* C_i in bcc W at the asymmetric Σ75 GB (3 -4 0)/(2 -11 10), 52.2°, site no. 1 of 135 in order of increasing energy from a machine-learning potential, 0.66 solutes per nm²: RPBE (remark: not checked against measurements) segregation energy from its most stable site in bulk W (negative if bound) -2.45 eV